First-principles data

Calculations on polar orthorhombic (Pca21) ZrO₂ with Sc on 3.12% of the cation sites and H on 1.56% of the anion sites (no applied stress, random alloy modelled by one Zr₃₁ScO₆₃H SQS, single-domain, axis convention: 1 the longest axis, 3 parallel to P on the fluorite-referenced branch) with r2SCAN+rVV10 yield a clamped-ion piezoelectric constant e33 of 0.65 C/m², an internal-strain part of the piezoelectric constant e33 of -2.20 C/m² and a clamped-ion elastic constant C33 of 419 GPa.

Calculations on La,P-codoped polar orthorhombic HfO₂ (Pca2₁) with 6.25% La and 6.25% P on the cation sites (no applied stress, random alloy modelled by one Hf₂₈La₂P₂O₆₄ SQS, single-domain, axis convention: 1 the longest axis, 3 parallel to P on the fluorite-referenced branch) with r2SCAN+rVV10 (remark: the polar phase is strongly distorted) yield a clamped-ion piezoelectric constant e33 of 0.44 C/m², an internal-strain part of the piezoelectric constant e33 of -2.45 C/m² and a clamped-ion elastic constant C33 of 447 GPa.

Calculations on hexagonal wurtzite AlN with 2.08% anion-site As doping (variable-cell relaxation to zero stress, Al₄₈N₄₇As supercell, single-domain state) with r2SCAN+rVV10 yield a clamped-ion piezoelectric constant e33 of -0.43 C/m², an internal-strain part of the piezoelectric constant e33 of 1.95 C/m² and a clamped-ion elastic constant C33 of 462 GPa.

Calculations on Ga-doped wurtzite Zn₀.₆₇Mg₀.₃₃O with Ga on 8.33% of cation sites and charge-compensating vacancies on 4.17% of cation sites (σ = 0, monodomain, single SQS configuration, Zn₂₆Mg₁₆Ga₄O₄₈) with r2SCAN+rVV10 yield a clamped-ion piezoelectric constant e33 of -0.39 C/m², an internal-strain part of the piezoelectric constant e33 of 2.24 C/m² and a clamped-ion elastic constant C33 of 288 GPa.